{"formula": "F-43m BeSe(110) on C2/m As2Te3(201)", "xc": "r2SCAN+rVV10 with HSE06 band edges", "ΔE_v (film relative to the substrate) [eV]": -1.24, "ΔE_c (film relative to the substrate) [eV]": 1.43}
{"formula": "R-3m RbSmS2(0001) on P21/m HfSe3(001)", "xc": "r2SCAN+rVV10 with HSE06 band edges", "remark": "4f levels left out", "ΔE_v (film relative to the substrate) [eV]": 0.10, "ΔE_c (film relative to the substrate) [eV]": 2.36}